Formula; Functional; Remark; Result
a-Si–B–Ti–O (20.5 at.% Si, 8 at.% B, 6.2 at.% Ti and 65.3 at.% O); r2SCAN+rVV10; "a learned potential made the glass; this method failed its lab check; its conductivities tend to be low"; AF thermal conductivity at 600 K 0.937 W m⁻¹ K⁻¹
a-Zn–Ge–In–O (23.9 at.% Zn, 10.3 at.% Ge, 8.5 at.% In and 57.3 at.% O); r2SCAN+rVV10; "a learned potential made the glass; this method failed its lab check; its conductivities tend to be low"; AF thermal conductivity at 600 K 0.768 W m⁻¹ K⁻¹
amorphous Ge45Sb18Te37; r2SCAN+rVV10; "a learned potential made the glass; this method failed its lab check; its conductivities tend to be low"; "AF thermal conductivity at 100 K 0.153 W m⁻¹ K⁻¹; AF thermal conductivity at 150 K 0.160 W m⁻¹ K⁻¹; AF thermal conductivity at 200 K 0.163 W m⁻¹ K⁻¹; AF thermal conductivity at 250 K 0.165 W m⁻¹ K⁻¹; AF thermal conductivity at 400 K 0.166 W m⁻¹ K⁻¹; AF thermal conductivity at 500 K 0.167 W m⁻¹ K⁻¹"
amorphous Al58Sr22Hf20 oxide; r2SCAN+rVV10; "a learned potential made the glass; this method failed its lab check; its conductivities tend to be low"; AF thermal conductivity at 600 K 0.963 W m⁻¹ K⁻¹
amorphous Ti72Si28 oxide; r2SCAN+rVV10; "a learned potential made the glass; this method failed its lab check; its conductivities tend to be low"; AF thermal conductivity at 600 K 1.25 W m⁻¹ K⁻¹
a-AgSiTeSe (atomic ratio Ag:Si:Te:Se = 15:21:56:8); r2SCAN+rVV10; "a learned potential made the glass; this method failed its lab check; its conductivities tend to be low"; "AF thermal conductivity at 100 K 0.135 W m⁻¹ K⁻¹; AF thermal conductivity at 150 K 0.140 W m⁻¹ K⁻¹; AF thermal conductivity at 200 K 0.143 W m⁻¹ K⁻¹; AF thermal conductivity at 250 K 0.144 W m⁻¹ K⁻¹; AF thermal conductivity at 400 K 0.145 W m⁻¹ K⁻¹; AF thermal conductivity at 500 K 0.146 W m⁻¹ K⁻¹"
a-AgGeTe (atomic ratio Ag:Ge:Te = 19:30:51); r2SCAN+rVV10; "a learned potential made the glass; this method failed its lab check; its conductivities tend to be low"; "AF thermal conductivity at 100 K 0.155 W m⁻¹ K⁻¹; AF thermal conductivity at 150 K 0.162 W m⁻¹ K⁻¹; AF thermal conductivity at 200 K 0.164 W m⁻¹ K⁻¹; AF thermal conductivity at 250 K 0.165 W m⁻¹ K⁻¹; AF thermal conductivity at 400 K 0.167 W m⁻¹ K⁻¹; AF thermal conductivity at 500 K 0.167 W m⁻¹ K⁻¹"
a-GeSbSe (atomic ratio Ge:Sb:Se = 15:34:51); r2SCAN+rVV10; "a learned potential made the glass; this method failed its lab check; its conductivities tend to be low"; "AF thermal conductivity at 100 K 0.142 W m⁻¹ K⁻¹; AF thermal conductivity at 150 K 0.150 W m⁻¹ K⁻¹; AF thermal conductivity at 200 K 0.153 W m⁻¹ K⁻¹; AF thermal conductivity at 250 K 0.155 W m⁻¹ K⁻¹; AF thermal conductivity at 400 K 0.157 W m⁻¹ K⁻¹; AF thermal conductivity at 500 K 0.157 W m⁻¹ K⁻¹"
a-In–Ge–Zn–Al–O (20.8 at.% In, 8.6 at.% Ge, 5.1 at.% Zn, 4.7 at.% Al and 60.7 at.% O); r2SCAN+rVV10; "a learned potential made the glass; this method failed its lab check; its conductivities tend to be low"; "AF thermal conductivity at 100 K 0.397 W m⁻¹ K⁻¹; AF thermal conductivity at 150 K 0.519 W m⁻¹ K⁻¹; AF thermal conductivity at 200 K 0.601 W m⁻¹ K⁻¹; AF thermal conductivity at 250 K 0.658 W m⁻¹ K⁻¹; AF thermal conductivity at 400 K 0.747 W m⁻¹ K⁻¹; AF thermal conductivity at 500 K 0.774 W m⁻¹ K⁻¹"
a-GeAsSe (atomic ratio Ge:As:Se = 34:26:40); r2SCAN+rVV10; "a learned potential made the glass; this method failed its lab check; its conductivities tend to be low"; AF thermal conductivity at 600 K 0.183 W m⁻¹ K⁻¹
a-Si–Y–O–N (38.6 at.% Si, 2 at.% Y, 17.8 at.% O and 41.6 at.% N); r2SCAN+rVV10; "a learned potential made the glass; this method failed its lab check; its conductivities tend to be low"; "AF thermal conductivity at 100 K 0.437 W m⁻¹ K⁻¹; AF thermal conductivity at 150 K 0.703 W m⁻¹ K⁻¹; AF thermal conductivity at 200 K 0.909 W m⁻¹ K⁻¹; AF thermal conductivity at 250 K 1.06 W m⁻¹ K⁻¹; AF thermal conductivity at 400 K 1.34 W m⁻¹ K⁻¹; AF thermal conductivity at 500 K 1.44 W m⁻¹ K⁻¹"
a-Hf–Si–Al–O (17.3 at.% Hf, 12.9 at.% Si, 3.7 at.% Al and 66 at.% O); r2SCAN+rVV10; "a learned potential made the glass; this method failed its lab check; its conductivities tend to be low"; AF thermal conductivity at 600 K 0.816 W m⁻¹ K⁻¹
a-GaTeS (atomic ratio Ga:Te:S = 22:53:25); r2SCAN+rVV10; "a learned potential made the glass; the alloy has partly unmixed; this method failed its lab check; its conductivities tend to be low"; "AF thermal conductivity at 100 K 0.126 W m⁻¹ K⁻¹; AF thermal conductivity at 150 K 0.133 W m⁻¹ K⁻¹; AF thermal conductivity at 200 K 0.136 W m⁻¹ K⁻¹; AF thermal conductivity at 250 K 0.137 W m⁻¹ K⁻¹; AF thermal conductivity at 400 K 0.139 W m⁻¹ K⁻¹; AF thermal conductivity at 500 K 0.140 W m⁻¹ K⁻¹"
a-Zn–In–Sn–Si–O (23.2 at.% Zn, 6.8 at.% In, 6.3 at.% Sn, 5.9 at.% Si and 57.8 at.% O); r2SCAN+rVV10; "a learned potential made the glass; this method failed its lab check; its conductivities tend to be low"; "AF thermal conductivity at 100 K 0.420 W m⁻¹ K⁻¹; AF thermal conductivity at 150 K 0.541 W m⁻¹ K⁻¹; AF thermal conductivity at 200 K 0.621 W m⁻¹ K⁻¹; AF thermal conductivity at 250 K 0.676 W m⁻¹ K⁻¹; AF thermal conductivity at 400 K 0.759 W m⁻¹ K⁻¹; AF thermal conductivity at 500 K 0.784 W m⁻¹ K⁻¹"
amorphous Bi46Ga40Te14 oxide; r2SCAN+rVV10; "a learned potential made the glass; this method failed its lab check; its conductivities tend to be low"; "AF thermal conductivity at 100 K 0.274 W m⁻¹ K⁻¹; AF thermal conductivity at 150 K 0.354 W m⁻¹ K⁻¹; AF thermal conductivity at 200 K 0.411 W m⁻¹ K⁻¹; AF thermal conductivity at 250 K 0.450 W m⁻¹ K⁻¹; AF thermal conductivity at 400 K 0.513 W m⁻¹ K⁻¹; AF thermal conductivity at 500 K 0.533 W m⁻¹ K⁻¹"
a-Te–O–W–Zr (21.6 at.% Te, 69.2 at.% O, 7.7 at.% W and 1.5 at.% Zr); r2SCAN+rVV10; "a learned potential made the glass; this method failed its lab check; its conductivities tend to be low"; AF thermal conductivity at 600 K 0.623 W m⁻¹ K⁻¹
amorphous C55B35Si10 at 2.907 g/cm³; r2SCAN+rVV10; "a learned potential made the glass; this method failed its lab check; its conductivities tend to be low"; "AF thermal conductivity at 100 K 0.451 W m⁻¹ K⁻¹; AF thermal conductivity at 150 K 0.820 W m⁻¹ K⁻¹; AF thermal conductivity at 200 K 1.16 W m⁻¹ K⁻¹; AF thermal conductivity at 250 K 1.44 W m⁻¹ K⁻¹; AF thermal conductivity at 400 K 1.99 W m⁻¹ K⁻¹; AF thermal conductivity at 500 K 2.19 W m⁻¹ K⁻¹"
a-BCN:H (63 at.% B, 7 at.% C, 12 at.% N and 18 at.% H, 1.759 g/cm3); r2SCAN+rVV10; "a learned potential made the glass; this method failed its lab check; its conductivities tend to be low"; AF thermal conductivity at 600 K 1.36 W m⁻¹ K⁻¹
amorphous Si52B25Zr23 oxide; r2SCAN+rVV10; "a learned potential made the glass; this method failed its lab check; its conductivities tend to be low"; AF thermal conductivity at 600 K 0.832 W m⁻¹ K⁻¹
a-Y–Si–B–Al–O (13.2 at.% Y, 11.3 at.% Si, 10.2 at.% B, 3 at.% Al and 62.3 at.% O); r2SCAN+rVV10; "a learned potential made the glass; this method failed its lab check; its conductivities tend to be low"; AF thermal conductivity at 600 K 0.866 W m⁻¹ K⁻¹
a-Nb–Te–O (8.6 at.% Nb, 23.3 at.% Te and 68.1 at.% O); r2SCAN+rVV10; "a learned potential made the glass; this method failed its lab check; its conductivities tend to be low"; AF thermal conductivity at 600 K 0.670 W m⁻¹ K⁻¹
a-Zn–Ga–Al–Zr–O (22.9 at.% Zn, 10.5 at.% Ga, 7.5 at.% Al, 3.1 at.% Zr and 56 at.% O); r2SCAN+rVV10; "a learned potential made the glass; this method failed its lab check; its conductivities tend to be low"; "AF thermal conductivity at 100 K 0.455 W m⁻¹ K⁻¹; AF thermal conductivity at 150 K 0.598 W m⁻¹ K⁻¹; AF thermal conductivity at 200 K 0.694 W m⁻¹ K⁻¹; AF thermal conductivity at 250 K 0.761 W m⁻¹ K⁻¹; AF thermal conductivity at 400 K 0.867 W m⁻¹ K⁻¹; AF thermal conductivity at 500 K 0.899 W m⁻¹ K⁻¹"
a-Al–Si–O–N (39.1 at.% Al, 5.3 at.% Si, 27.8 at.% O and 27.8 at.% N); r2SCAN+rVV10; "a learned potential made the glass; this method failed its lab check; its conductivities tend to be low"; "AF thermal conductivity at 100 K 0.550 W m⁻¹ K⁻¹; AF thermal conductivity at 150 K 0.894 W m⁻¹ K⁻¹; AF thermal conductivity at 200 K 1.16 W m⁻¹ K⁻¹; AF thermal conductivity at 250 K 1.36 W m⁻¹ K⁻¹; AF thermal conductivity at 400 K 1.69 W m⁻¹ K⁻¹; AF thermal conductivity at 500 K 1.80 W m⁻¹ K⁻¹"
a-Al34.8Li8.7O56.5; r2SCAN+rVV10; "a learned potential made the glass; this method failed its lab check; its conductivities tend to be low"; AF thermal conductivity at 600 K 1.80 W m⁻¹ K⁻¹